1. Ba2In13BiTe2 [#63], wavelength: 633, thickness: 10: r2SCAN+rVV10 lowest plasma energy ħω_p over all polarisations 0.14 eV, intermediate principal plasma energy normalized to the largest 0.97, reflectance at 633 nm 80 %, negative of the ratio of the real to the imaginary part of the permittivity at 633 nm 1.54, L* 91, red–green coordinate a* 0.00
2. KNi2As2 [#139], wavelength: 633, thickness: 10: DFT (PBEsol) lowest plasma energy ħω_p over all polarisations 1.59 eV, intermediate principal plasma energy normalized to the largest 1, reflectance at 633 nm 49 %, negative of the ratio of the real to the imaginary part of the permittivity at 633 nm 0.26, L* 69, red–green coordinate a* 10
3. Na3VPt4 [#217], wavelength: 633, thickness: 10: DFT (PBE) lowest plasma energy ħω_p over all polarisations 2.59 eV, reflectance at 633 nm 64 %, negative of the ratio of the real to the imaginary part of the permittivity at 633 nm 0.28, L* 82, red–green coordinate a* 2, CIE b* 0.00
4. Nb2In7C [#166], wavelength: 633, thickness: 10: DFT (PBEsol) lowest plasma energy ħω_p over all polarisations 3.96 eV, intermediate principal plasma energy normalized to the largest 1, reflectance at 633 nm 81 %, negative of the ratio of the real to the imaginary part of the permittivity at 633 nm 1.07, L* 92, red–green coordinate a* 0.00